{"compound": "ScTiPd", "space_group": "P-62m, hexagonal", "method": "r2SCAN", "V/N [A^3/atom]": 18.7}